Relaxed structures from a DFT study of interstitial Co in Ge4Se3S (P-1)

They can include metastable forms and reference structures, such as a clean host or a free molecule. Learned potentials proposed many of the starting structures, and made any amorphous part.

A periodic cell (CoGe32S8Se24, charge -1), relaxed in HSE06 with forces of up to 0.11 eV/Å left:
65
Lattice="-11.7588 0.0165 -0.0215 3.5389 -2.9523 -10.8487 -3.7098 -11.5476 0.0072" pbc="T T T"
Ge -11.775 -13.391 -9.482
Ge -5.87 -13.409 -9.506
Ge -6.923 -7.704 -9.495
Ge -1.063 -7.654 -9.493
Ge -9.35 -10.64 -9.408
Ge -4.46 -4.802 -9.385
Ge 1.38 -4.784 -9.401
Se -8.357 -13.796 -9.254
Se -6.021 -10.882 -9.309
Ge -3.455 -10.536 -9.292
Se -3.578 -7.961 -9.332
Se -9.432 -8.084 -9.247
Se -6.996 -5.164 -9.236
Se -1.133 -5.123 -9.197
Se -2.482 -13.804 -9.078
Se -0.151 -10.911 -9.087
S -8.859 -10.95 -7.1
S -9.891 -5.198 -7.089
S -4.084 -5.096 -7.073
S -3.61 -10.383 -6.959
Se -6.448 -8.071 -7.015
Se -0.629 -8.033 -6.987
Se -7.575 -2.272 -7.026
Se -1.693 -2.194 -6.991
Ge -8.772 -13.314 -6.788
Ge -6.28 -10.615 -6.786
Ge -3.903 -7.795 -6.801
Ge -9.875 -7.6 -6.771
Ge -7.51 -4.804 -6.769
Ge -1.764 -4.732 -6.727
Ge -12.077 -10.549 -6.59
Ge 0.863 -2.044 -6.561
Co -2.321 -11.45 -5.485
Ge -1.993 -6.983 -4.279
Ge -3.058 -1.225 -4.306
Ge -10.231 -9.72 -4.235
Ge -7.877 -6.957 -4.186
Ge -5.41 -3.989 -4.196
Ge 0.414 -3.944 -4.2
Ge -4.474 -9.697 -4.048
Ge -8.95 -1.128 -4.045
Se -10.201 -12.261 -3.875
Se -11.248 -6.498 -3.911
Se -4.271 -12.237 -3.814
S -2.06 -9.436 -3.845
S -7.841 -9.342 -3.799
Se -5.374 -6.511 -3.815
S -3.032 -3.613 -3.834
S -8.967 -3.489 -3.84
Se -10.809 -9.339 -1.708
Se -2.455 -6.493 -1.709
Se -8.369 -6.432 -1.701
Se -11.84 -3.571 -1.664
Se -5.959 -3.586 -1.702
Se -3.536 -0.691 -1.743
Se -4.921 -9.353 -1.554
Se -9.42 -0.676 -1.618
Ge -13.302 -9.672 -1.472
Ge -8.48 -3.913 -1.453
Ge -7.446 -9.722 -1.435
Ge -10.879 -6.816 -1.399
Ge -2.586 -3.965 -1.448
Ge -6.006 -1.07 -1.365
Ge -4.943 -6.812 -1.313
Ge -0.161 -1.083 -1.291

A periodic cell (CoGe32S8Se24, charge +1), relaxed in HSE06:
65
Lattice="-11.7588 0.0165 -0.0215 3.5389 -2.9523 -10.8487 -3.7098 -11.5476 0.0072" pbc="T T T"
Ge -11.777 -13.459 -9.504
Ge -5.827 -13.455 -9.48
Ge -6.915 -7.699 -9.546
Ge -1.092 -7.673 -9.535
Ge -9.364 -10.588 -9.419
Ge -3.536 -10.567 -9.409
Ge -4.448 -4.822 -9.424
Ge 1.39 -4.797 -9.405
Se -6.052 -10.929 -9.265
Se -9.433 -8.06 -9.267
Se -3.6 -8 -9.272
Se -6.98 -5.175 -9.259
Se -8.308 -13.821 -9.232
Se -1.118 -5.154 -9.172
Se -2.467 -13.815 -9.07
Se -0.185 -10.938 -9.146
S -8.908 -10.949 -7.09
S -9.866 -5.241 -7.094
S -4.084 -5.127 -7.07
Se -7.544 -2.298 -7.053
S -3.345 -10.499 -6.983
Se -0.624 -8.054 -6.988
Se -6.522 -8.024 -7.033
Se -1.643 -2.244 -6.955
Ge -0.968 -10.466 -6.876
Ge -8.779 -13.361 -6.779
Ge -6.502 -10.554 -6.782
Ge -9.8 -7.637 -6.775
Ge -7.476 -4.831 -6.785
Ge -3.992 -7.592 -6.742
Ge -1.724 -4.769 -6.688
Ge 0.954 -2.135 -6.497
Co -2.327 -11.677 -5.403
Ge -2.959 -1.289 -4.469
Ge -7.908 -6.932 -4.181
Ge -5.381 -3.998 -4.184
Ge -10.277 -9.677 -4.134
Ge -4.432 -9.637 -4.074
Ge -2.038 -6.9 -4.146
Ge -11.311 -3.891 -4.119
Se -10.206 -12.253 -3.852
Se -4.151 -12.186 -3.9
Se -11.267 -6.431 -3.888
S -2.977 -3.657 -3.869
Ge -8.919 -1.13 -3.936
S -7.907 -9.326 -3.819
S -2.034 -9.343 -3.794
Se -5.384 -6.527 -3.849
S -8.921 -3.468 -3.785
Se -3.464 -0.709 -1.847
Se -10.81 -9.304 -1.668
Se -8.358 -6.429 -1.688
Se -5.895 -3.597 -1.684
Se -4.93 -9.358 -1.596
Se -2.484 -6.447 -1.635
Se -11.834 -3.545 -1.642
Se -9.396 -0.628 -1.565
Ge -7.437 -9.77 -1.463
Ge -2.61 -3.895 -1.467
Ge -13.316 -9.61 -1.445
Ge -10.865 -6.772 -1.388
Ge -8.417 -3.91 -1.401
Ge -5.913 -1.082 -1.364
Ge -4.991 -6.809 -1.347
Ge -0.126 -1.052 -1.33

A periodic cell (CoGe32S8Se24, charge +1, net moment 2 μB), relaxed in HSE06 with forces of up to 0.21 eV/Å left:
65
Lattice="-11.7588 0.0165 -0.0215 3.5389 -2.9523 -10.8487 -3.7098 -11.5476 0.0072" pbc="T T T"
Ge -3.585 -10.442 -9.686
Ge -5.892 -13.405 -9.562
Ge -1.086 -7.639 -9.579
Ge -11.723 -13.432 -9.521
Ge -6.954 -7.653 -9.534
Ge -9.308 -10.557 -9.449
Ge -4.499 -4.786 -9.441
Ge 1.381 -4.812 -9.431
Se -6.054 -10.874 -9.291
Se -0.084 -10.913 -9.254
Se -3.607 -7.944 -9.3
Se -8.362 -13.798 -9.209
Se -2.469 -13.812 -9.249
Se -9.453 -8.025 -9.245
Se -7.021 -5.134 -9.219
Se -1.139 -5.123 -9.232
S -3.111 -10.802 -7.266
S -8.885 -10.912 -7.086
Se -0.667 -7.977 -7.055
S -9.931 -5.135 -7.092
S -4.04 -5.143 -7.079
Se -1.731 -2.194 -7.052
Se -6.531 -7.982 -7.035
Se -7.591 -2.217 -7.037
Ge -2.983 -13.228 -6.867
Ge -0.676 -10.484 -6.865
Ge -6.485 -10.518 -6.782
Ge -4.004 -7.566 -6.778
Ge -9.891 -7.543 -6.754
Ge -8.808 -13.318 -6.732
Ge -7.547 -4.748 -6.746
Ge -1.665 -4.749 -6.75
Co -2.271 -11.575 -5.124
Ge -7.897 -6.959 -4.165
Ge -2.006 -6.996 -4.206
Ge -3.098 -1.199 -4.172
Ge -10.243 -9.76 -4.145
Ge -4.477 -9.705 -4.054
Ge -11.276 -3.951 -4.142
Ge -5.411 -3.981 -4.141
Se -11.252 -6.499 -3.871
Se -5.383 -6.526 -3.855
Ge -8.841 -1.263 -3.871
Se -10.125 -12.316 -3.792
S -2.062 -9.464 -3.784
S -7.872 -9.365 -3.805
S -3.023 -3.595 -3.811
Se -4.292 -12.229 -3.742
S -8.865 -3.599 -3.737
Se -10.786 -9.371 -1.673
Se -8.345 -6.494 -1.65
Se -2.457 -6.51 -1.702
Se -11.813 -3.608 -1.667
Se -3.491 -0.707 -1.661
Se -4.928 -9.341 -1.582
Se -5.906 -3.62 -1.64
Se -9.36 -0.733 -1.48
Ge -13.283 -9.735 -1.416
Ge -7.435 -9.723 -1.432
Ge -10.862 -6.843 -1.35
Ge -4.962 -6.814 -1.358
Ge -2.574 -3.979 -1.442
Ge -8.419 -3.974 -1.347
Ge -5.959 -1.107 -1.282
Ge -0.112 -1.119 -1.238

A periodic cell (CoGe32S8Se24, charge +2, net moment 3 μB), relaxed in HSE06:
65
Lattice="-11.7588 0.0165 -0.0215 3.5389 -2.9523 -10.8487 -3.7098 -11.5476 0.0072" pbc="T T T"
Ge -11.821 -13.366 -9.659
Ge -5.976 -13.379 -9.599
Ge -3.505 -10.572 -9.542
Ge -6.978 -7.678 -9.508
Ge -1.004 -7.651 -9.543
Ge 1.335 -4.752 -9.489
Ge -9.346 -10.526 -9.439
Ge -4.485 -4.733 -9.439
Se -2.578 -13.751 -9.346
Se -6.992 -5.143 -9.346
Se -8.438 -13.77 -9.181
Se -6.016 -10.869 -9.23
Se -0.111 -10.89 -9.213
Se -9.468 -7.987 -9.167
Se -3.539 -8.022 -9.243
Se -1.145 -5.13 -9.193
S -3.055 -10.906 -7.134
S -9.809 -5.093 -7.122
S -4.077 -5.105 -7.064
Se -7.619 -2.294 -7.144
Se -1.824 -2.174 -7.07
Ge -3.145 -13.213 -6.978
S -8.901 -10.876 -7.05
Se -0.689 -8.009 -7.013
Se -6.568 -7.943 -7.009
Ge -7.359 -4.862 -6.886
Ge -0.633 -10.558 -6.73
Ge -6.514 -10.499 -6.719
Ge -1.691 -4.738 -6.711
Ge -8.825 -13.255 -6.642
Ge -9.947 -7.564 -6.642
Ge -4.08 -7.481 -6.647
Co -9.615 -3.07 -5.821
Ge -10.244 -9.734 -4.121
Ge -4.378 -9.727 -4.105
Ge -7.912 -6.905 -4.109
Ge -2.042 -6.938 -4.098
Ge -5.464 -3.963 -4.086
Ge -3.13 -1.159 -4.128
Ge -11.337 -3.993 -4.012
Ge -8.972 -1.141 -4.026
Se -4.332 -12.266 -3.857
Se -5.385 -6.508 -3.863
Se -10.197 -12.291 -3.828
S -7.876 -9.326 -3.798
S -1.996 -9.339 -3.766
Se -11.266 -6.494 -3.834
S -3.07 -3.564 -3.786
S -8.95 -3.559 -3.683
Se -3.566 -0.681 -1.651
Se -10.788 -9.365 -1.641
Se -4.908 -9.362 -1.631
Se -8.31 -6.558 -1.573
Se -2.476 -6.45 -1.617
Se -11.877 -3.559 -1.633
Se -5.848 -3.627 -1.555
Se -9.467 -0.654 -1.631
Ge -13.308 -9.665 -1.429
Ge -7.435 -9.688 -1.43
Ge -4.967 -6.836 -1.355
Ge -2.647 -3.916 -1.417
Ge -0.218 -1.036 -1.381
Ge -10.832 -6.848 -1.31
Ge -6.039 -1.096 -1.319
Ge -8.188 -4.178 -0.754

A periodic cell (CoGe32S8Se24, charge +3), relaxed in DD-RSH-CAM:
65
Lattice="-11.7588 0.0165 -0.0215 3.5389 -2.9523 -10.8487 -3.7098 -11.5476 0.0072" pbc="T T T"
Ge -11.825 -13.37 -9.649
Ge -6.034 -13.367 -9.574
Ge -0.982 -7.676 -9.551
Ge -3.518 -10.612 -9.538
Ge -6.988 -7.644 -9.493
Se -2.582 -13.768 -9.381
Ge -9.348 -10.485 -9.405
Ge 1.371 -4.764 -9.437
Ge -4.502 -4.704 -9.41
Se -7.01 -5.113 -9.321
Se -6.049 -10.86 -9.228
Se -0.117 -10.881 -9.21
Se -3.524 -8.064 -9.21
Se -1.126 -5.141 -9.217
Se -8.496 -13.747 -9.107
Se -9.478 -7.935 -9.113
S -3.046 -10.975 -7.13
Se -7.761 -2.284 -7.079
Se -1.78 -2.197 -7.06
Ge -3.091 -13.281 -7.034
S -8.936 -10.823 -7.013
Se -0.703 -8.009 -7.012
Se -6.567 -7.922 -7.003
S -4.053 -5.094 -7.046
S -9.829 -4.932 -7.023
Ge -7.39 -4.815 -6.849
Ge -0.632 -10.564 -6.735
Ge -6.531 -10.485 -6.699
Ge -1.663 -4.774 -6.733
Ge -9.988 -7.487 -6.554
Ge -4.084 -7.465 -6.603
Ge -8.921 -13.198 -6.528
Co -9.685 -2.964 -5.683
Ge -10.275 -9.716 -4.185
Ge -3.136 -1.179 -4.168
Ge -4.45 -9.692 -4.135
Ge -7.918 -6.918 -4.127
Ge -2.111 -6.884 -4.119
Ge -5.433 -3.976 -4.123
Ge -11.036 -4.021 -3.983
Ge -8.892 -1.391 -4.008
Se -10.247 -12.305 -3.865
Se -4.372 -12.233 -3.88
Se -5.381 -6.519 -3.871
Se -11.269 -6.441 -3.875
S -7.908 -9.356 -3.822
S -2.049 -9.304 -3.828
S -8.648 -3.775 -3.797
S -3.019 -3.587 -3.814
Se -9.491 -0.684 -1.761
Se -10.836 -9.337 -1.705
Se -11.784 -3.542 -1.731
Se -3.581 -0.689 -1.695
Se -4.952 -9.358 -1.649
Se -8.288 -6.59 -1.571
Se -2.462 -6.445 -1.624
Se -5.796 -3.649 -1.567
Ge -13.352 -9.646 -1.522
Ge -2.615 -3.906 -1.461
Ge -7.49 -9.688 -1.443
Ge -0.241 -1.026 -1.425
Ge -10.814 -6.834 -1.285
Ge -4.976 -6.833 -1.341
Ge -6.025 -1.136 -1.274
Ge -8.132 -4.224 -0.666

A periodic cell (CoGe32S8Se24, charge +3, net moment 2 μB), relaxed in DD-RSH-CAM with forces of up to 0.10 eV/Å left:
65
Lattice="-11.7588 0.0165 -0.0215 3.5389 -2.9523 -10.8487 -3.7098 -11.5476 0.0072" pbc="T T T"
Ge -11.854 -13.366 -9.654
Ge -5.995 -13.352 -9.654
Ge -3.532 -10.544 -9.563
Ge -6.986 -7.71 -9.528
Ge -1.038 -7.635 -9.525
Ge -4.494 -4.748 -9.472
Ge 1.306 -4.741 -9.517
Ge -9.369 -10.564 -9.435
Se -7.007 -5.167 -9.378
Se -2.608 -13.745 -9.316
Se -6.053 -10.835 -9.261
Se -3.578 -8.003 -9.261
Se -8.453 -13.767 -9.23
Se -0.139 -10.888 -9.206
Se -9.485 -8.025 -9.2
Se -1.173 -5.109 -9.19
S -9.807 -5.16 -7.168
Se -7.574 -2.311 -7.158
S -3.088 -10.85 -7.127
S -4.112 -5.076 -7.072
Se -1.871 -2.145 -7.082
S -8.908 -10.894 -7.042
Se -0.693 -8.002 -6.999
Se -6.59 -7.946 -7.01
Ge -3.202 -13.146 -6.937
Ge -7.332 -4.915 -6.926
Ge -8.785 -13.283 -6.688
Ge -0.651 -10.555 -6.709
Ge -6.523 -10.517 -6.726
Ge -9.922 -7.61 -6.68
Ge -4.094 -7.465 -6.658
Ge -1.727 -4.716 -6.693
Co -9.597 -3.117 -5.885
Ge -10.222 -9.746 -4.103
Ge -4.32 -9.737 -4.121
Ge -1.999 -6.962 -4.102
Ge -7.897 -6.92 -4.122
Ge -5.447 -3.955 -4.114
Ge -3.099 -1.167 -4.141
Ge -9.006 -1.083 -3.951
Se -4.273 -12.297 -3.857
Se -5.36 -6.517 -3.899
Ge -11.412 -3.969 -3.931
Se -10.189 -12.301 -3.813
S -7.843 -9.342 -3.812
Se -11.248 -6.495 -3.793
S -3.049 -3.576 -3.801
S -1.946 -9.366 -3.745
S -9.016 -3.514 -3.628
Se -10.75 -9.365 -1.601
Se -4.877 -9.364 -1.626
Se -8.273 -6.557 -1.574
Se -2.462 -6.443 -1.602
Se -5.832 -3.634 -1.572
Se -3.514 -0.68 -1.64
Se -11.899 -3.551 -1.533
Se -9.459 -0.643 -1.536
Ge -13.28 -9.651 -1.381
Ge -7.402 -9.687 -1.44
Ge -4.95 -6.833 -1.389
Ge -2.67 -3.915 -1.412
Ge -10.8 -6.848 -1.272
Ge -5.999 -1.089 -1.314
Ge -0.221 -1.021 -1.348
Ge -8.199 -4.15 -0.824

A periodic cell (CoGe32S8Se24, charge +2, net moment 1 μB), relaxed in DD-RSH-CAM:
65
Lattice="-11.7588 0.0165 -0.0215 3.5389 -2.9523 -10.8487 -3.7098 -11.5476 0.0072" pbc="T T T"
Ge -11.796 -13.368 -9.664
Ge -5.954 -13.393 -9.588
Ge -3.488 -10.541 -9.519
Ge -6.936 -7.686 -9.53
Ge -1.06 -7.674 -9.528
Ge 1.349 -4.793 -9.519
Se -2.555 -13.781 -9.397
Ge -9.325 -10.533 -9.441
Ge -4.46 -4.774 -9.445
Se -6.965 -5.159 -9.291
Se -8.418 -13.796 -9.176
Se -6.004 -10.882 -9.205
Se -0.092 -10.888 -9.203
Se -9.438 -8.004 -9.178
Se -3.569 -8.026 -9.185
Se -1.14 -5.143 -9.185
S -9.833 -5.114 -7.156
Se -7.609 -2.277 -7.157
S -8.891 -10.898 -7.058
S -3.037 -10.93 -7.124
S -4.043 -5.134 -7.062
Se -1.795 -2.181 -7.071
Ge -3.08 -13.255 -7.017
Se -6.526 -7.969 -7.022
Se -0.655 -8.018 -7.002
Ge -7.43 -4.821 -6.819
Ge -8.829 -13.289 -6.653
Ge -0.625 -10.567 -6.718
Ge -6.509 -10.513 -6.687
Ge -9.902 -7.545 -6.666
Ge -4.009 -7.542 -6.677
Ge -1.676 -4.748 -6.702
Co -9.652 -3.079 -5.792
Ge -7.903 -6.94 -4.15
Ge -10.248 -9.735 -4.148
Ge -4.392 -9.709 -4.116
Ge -2.068 -6.913 -4.098
Ge -5.424 -3.979 -4.137
Ge -3.12 -1.167 -4.149
Ge -11.348 -3.974 -3.978
Ge -9.005 -1.122 -4.003
Se -10.22 -12.281 -3.799
Se -4.337 -12.251 -3.818
S -7.877 -9.345 -3.792
S -2.014 -9.317 -3.759
Se -11.288 -6.474 -3.795
Se -5.387 -6.515 -3.818
S -3.045 -3.573 -3.772
S -8.933 -3.551 -3.571
Se -10.807 -9.348 -1.661
Se -3.574 -0.685 -1.666
Se -4.926 -9.354 -1.636
Se -8.328 -6.504 -1.623
Se -2.485 -6.442 -1.604
Se -5.899 -3.614 -1.616
Se -11.887 -3.546 -1.591
Se -9.48 -0.613 -1.599
Ge -7.451 -9.695 -1.407
Ge -13.33 -9.62 -1.408
Ge -2.66 -3.908 -1.384
Ge -10.837 -6.838 -1.281
Ge -4.985 -6.831 -1.297
Ge -6.042 -1.091 -1.295
Ge -0.229 -1.012 -1.324
Ge -8.364 -4.021 -1.211

A periodic cell (CoGe32S8Se24, charge +2, net moment 3 μB), relaxed in DD-RSH-CAM with forces of up to 0.17 eV/Å left:
65
Lattice="-11.7588 0.0165 -0.0215 3.5389 -2.9523 -10.8487 -3.7098 -11.5476 0.0072" pbc="T T T"
Ge -11.833 -13.368 -9.658
Ge -5.995 -13.365 -9.634
Ge -3.521 -10.509 -9.559
Ge -6.946 -7.717 -9.533
Ge -1.057 -7.664 -9.529
Ge -4.443 -4.759 -9.456
Ge 1.338 -4.759 -9.513
Ge -9.341 -10.545 -9.436
Se -6.955 -5.175 -9.357
Se -2.598 -13.754 -9.342
Se -8.449 -13.778 -9.181
Se -6.035 -10.852 -9.232
Se -0.114 -10.896 -9.199
Se -9.451 -8.014 -9.164
Se -3.585 -7.99 -9.224
Se -1.139 -5.129 -9.192
S -3.079 -10.874 -7.139
S -9.779 -5.145 -7.143
S -4.057 -5.117 -7.059
Se -7.578 -2.327 -7.149
Se -1.857 -2.162 -7.087
Ge -3.178 -13.172 -6.981
S -8.897 -10.881 -7.044
Se -6.546 -7.951 -7.013
Se -0.677 -8.017 -6.997
Ge -7.311 -4.912 -6.909
Ge -0.641 -10.566 -6.716
Ge -6.51 -10.503 -6.705
Ge -9.919 -7.602 -6.653
Ge -4.025 -7.525 -6.683
Ge -1.687 -4.741 -6.711
Ge -8.796 -13.264 -6.648
Co -9.617 -3.095 -5.85
Ge -10.238 -9.726 -4.12
Ge -4.385 -9.725 -4.104
Ge -7.893 -6.936 -4.135
Ge -2.057 -6.939 -4.101
Ge -5.422 -3.986 -4.123
Ge -3.108 -1.173 -4.128
Ge -8.982 -1.078 -3.973
Ge -11.397 -3.991 -3.948
Se -10.194 -12.273 -3.8
Se -4.307 -12.277 -3.847
S -7.864 -9.344 -3.792
S -2.002 -9.344 -3.759
Se -11.28 -6.49 -3.792
Se -5.368 -6.529 -3.831
S -3.035 -3.584 -3.775
S -8.95 -3.542 -3.598
Se -4.899 -9.361 -1.616
Se -10.784 -9.348 -1.63
Se -8.319 -6.519 -1.606
Se -2.481 -6.451 -1.604
Se -5.879 -3.621 -1.607
Se -11.883 -3.549 -1.563
Se -3.557 -0.695 -1.646
Se -9.475 -0.62 -1.575
Ge -7.427 -9.699 -1.416
Ge -13.315 -9.621 -1.41
Ge -2.661 -3.92 -1.39
Ge -10.837 -6.837 -1.269
Ge -4.976 -6.831 -1.309
Ge -6.03 -1.091 -1.291
Ge -0.235 -1.01 -1.348
Ge -8.331 -4.046 -1.146

A periodic cell (CoGe32S8Se24, charge +1, net moment 2 μB), relaxed in DD-RSH-CAM with forces of up to 0.15 eV/Å left:
65
Lattice="-11.7588 0.0165 -0.0215 3.5389 -2.9523 -10.8487 -3.7098 -11.5476 0.0072" pbc="T T T"
Ge -3.596 -10.458 -9.703
Ge -5.917 -13.399 -9.583
Ge -1.1 -7.629 -9.614
Ge -11.72 -13.453 -9.537
Ge -9.302 -10.563 -9.461
Ge -6.952 -7.66 -9.548
Ge 1.389 -4.83 -9.455
Ge -4.5 -4.793 -9.447
Se -2.471 -13.832 -9.285
Se -6.079 -10.868 -9.295
Se -0.086 -10.926 -9.29
Se -9.452 -8.027 -9.251
Se -3.621 -7.956 -9.297
Se -8.385 -13.799 -9.211
Se -7.024 -5.135 -9.231
Se -1.14 -5.116 -9.235
S -3.106 -10.846 -7.32
S -8.896 -10.917 -7.087
Se -0.674 -7.975 -7.079
S -9.93 -5.136 -7.1
S -4.051 -5.148 -7.067
Se -1.746 -2.199 -7.065
Se -6.54 -7.986 -7.036
Se -7.617 -2.213 -7.031
Ge -2.98 -13.265 -6.894
Ge -0.668 -10.483 -6.908
Ge -6.493 -10.532 -6.77
Ge -4.009 -7.572 -6.761
Ge -9.891 -7.542 -6.752
Ge -7.543 -4.752 -6.751
Ge -8.822 -13.321 -6.727
Ge -1.684 -4.753 -6.739
Co -2.223 -11.498 -5.098
Ge -10.245 -9.772 -4.154
Ge -7.897 -6.972 -4.177
Ge -2.017 -6.958 -4.185
Ge -5.407 -3.982 -4.151
Ge -11.256 -3.941 -4.152
Ge -3.094 -1.189 -4.179
Ge -4.492 -9.677 -4.045
Se -11.249 -6.492 -3.868
Se -5.381 -6.532 -3.857
Ge -8.8 -1.283 -3.856
Se -10.085 -12.326 -3.765
S -7.877 -9.378 -3.802
S -3.018 -3.592 -3.819
Se -4.298 -12.215 -3.74
S -2.08 -9.395 -3.74
S -8.841 -3.617 -3.711
Se -10.783 -9.367 -1.669
Se -8.344 -6.503 -1.654
Se -2.464 -6.487 -1.682
Se -11.807 -3.601 -1.668
Se -3.477 -0.714 -1.657
Se -4.935 -9.334 -1.569
Se -5.876 -3.639 -1.622
Se -9.354 -0.719 -1.469
Ge -13.277 -9.715 -1.381
Ge -7.442 -9.723 -1.413
Ge -2.578 -3.953 -1.442
Ge -10.863 -6.838 -1.341
Ge -4.976 -6.803 -1.337
Ge -8.396 -3.984 -1.311
Ge -5.938 -1.124 -1.235
Ge -0.11 -1.114 -1.233

A periodic cell (CoGe32S8Se24, charge -1), relaxed in DD-RSH-CAM:
65
Lattice="-11.7588 0.0165 -0.0215 3.5389 -2.9523 -10.8487 -3.7098 -11.5476 0.0072" pbc="T T T"
Ge -11.778 -13.404 -9.518
Ge -5.852 -13.419 -9.497
Ge -6.943 -7.702 -9.512
Ge -1.063 -7.669 -9.493
Ge -9.363 -10.623 -9.406
Ge -4.458 -4.787 -9.382
Ge 1.377 -4.788 -9.411
Se -6.017 -10.895 -9.314
Se -3.586 -7.951 -9.321
Se -8.352 -13.773 -9.232
Ge -3.449 -10.534 -9.243
Se -9.456 -8.074 -9.243
Se -7.002 -5.155 -9.225
Se -1.137 -5.134 -9.179
Se -2.481 -13.801 -9.058
Se -0.158 -10.926 -9.083
S -8.875 -10.918 -7.084
S -9.906 -5.201 -7.095
S -4.077 -5.075 -7.066
Se -0.641 -8.089 -6.985
Se -6.47 -8.049 -7.02
Se -7.582 -2.246 -7.036
Se -1.642 -2.171 -6.977
S -3.66 -10.338 -6.912
Ge -8.775 -13.287 -6.763
Ge -6.307 -10.604 -6.782
Ge -3.915 -7.753 -6.781
Ge -7.526 -4.795 -6.751
Ge -9.89 -7.597 -6.748
Ge -1.748 -4.714 -6.707
Ge -12.104 -10.68 -6.579
Ge 0.971 -2.004 -6.532
Co -2.354 -11.425 -5.483
Ge -3.034 -1.248 -4.37
Ge -10.242 -9.726 -4.286
Ge -1.959 -6.993 -4.333
Ge 0.42 -3.921 -4.266
Ge -7.879 -6.965 -4.199
Ge -5.405 -3.999 -4.215
Ge -4.512 -9.687 -4.039
Ge -8.945 -1.15 -3.981
Se -10.213 -12.274 -3.858
S -2.065 -9.468 -3.885
Se -11.222 -6.513 -3.939
S -3.028 -3.629 -3.853
Se -4.247 -12.239 -3.842
S -7.84 -9.35 -3.806
Se -5.369 -6.521 -3.811
S -8.962 -3.489 -3.825
Se -3.517 -0.7 -1.764
Se -10.817 -9.345 -1.742
Se -2.441 -6.499 -1.726
Se -8.362 -6.443 -1.701
Se -11.846 -3.556 -1.685
Se -5.952 -3.592 -1.707
Se -9.416 -0.668 -1.579
Ge -13.308 -9.654 -1.493
Se -4.922 -9.355 -1.536
Ge -2.589 -3.961 -1.453
Ge -7.457 -9.734 -1.438
Ge -10.879 -6.82 -1.416
Ge -8.475 -3.93 -1.429
Ge -4.928 -6.804 -1.301
Ge -5.982 -1.077 -1.34
Ge -0.171 -1.082 -1.284

A periodic cell (CoGe32S8Se24, charge -1, net moment 2 μB), relaxed in DD-RSH-CAM:
65
Lattice="-11.7588 0.0165 -0.0215 3.5389 -2.9523 -10.8487 -3.7098 -11.5476 0.0072" pbc="T T T"
Ge -1.096 -7.634 -9.55
Ge -11.737 -13.454 -9.485
Ge -5.878 -13.367 -9.524
Ge -9.293 -10.642 -9.452
Ge -6.956 -7.667 -9.55
Ge 1.405 -4.854 -9.44
Ge -4.478 -4.755 -9.399
Se -6.064 -10.842 -9.31
Ge -3.504 -10.46 -9.303
Se -9.452 -8.085 -9.287
Se -3.623 -7.888 -9.339
Se -8.372 -13.738 -9.246
Se -0.104 -10.937 -9.181
Se -7.024 -5.123 -9.234
Se -1.127 -5.119 -9.205
Se -2.453 -13.868 -9.116
S -8.908 -10.917 -7.098
S -9.894 -5.229 -7.1
S -4.114 -5.004 -7.075
S -3.713 -10.238 -6.97
Se -6.523 -8.007 -7.031
Se -0.636 -8.026 -7.029
Se -7.613 -2.235 -6.994
Se -1.651 -2.168 -7.005
Ge -8.791 -13.284 -6.763
Ge -6.33 -10.554 -6.768
Ge -3.973 -7.709 -6.79
Ge -9.864 -7.629 -6.786
Ge -11.942 -10.502 -6.748
Ge -7.52 -4.794 -6.746
Ge -1.782 -4.693 -6.732
Ge 0.907 -2.19 -6.638
Co -2.321 -11.429 -5.528
Ge -1.982 -6.968 -4.295
Ge 0.463 -3.981 -4.27
Ge -3.062 -1.211 -4.298
Ge -10.228 -9.757 -4.244
Ge -7.902 -6.971 -4.183
Ge -5.407 -3.975 -4.186
Ge -4.567 -9.658 -3.983
Ge -8.868 -1.265 -3.952
Se -11.213 -6.553 -3.939
Se -10.136 -12.323 -3.833
Se -4.275 -12.212 -3.754
S -7.855 -9.374 -3.795
S -2.113 -9.418 -3.821
Se -5.384 -6.516 -3.826
S -8.898 -3.605 -3.804
S -3.026 -3.599 -3.844
Se -10.813 -9.364 -1.717
Se -8.347 -6.507 -1.667
Se -2.445 -6.495 -1.715
Se -11.827 -3.572 -1.664
Se -5.929 -3.624 -1.664
Se -3.5 -0.713 -1.705
Se -4.956 -9.344 -1.508
Se -9.376 -0.71 -1.538
Ge -13.294 -9.702 -1.441
Ge -7.487 -9.741 -1.412
Ge -10.878 -6.84 -1.399
Ge -8.455 -3.988 -1.388
Ge -2.565 -3.956 -1.439
Ge -4.946 -6.779 -1.311
Ge -5.965 -1.108 -1.3
Ge -0.118 -1.104 -1.206
